DFT results

Crystal, Space group, Functional, Formation energy [eV per atom]
Ta₂AsSe₂, R3m, r2SCAN+rVV10, -0.83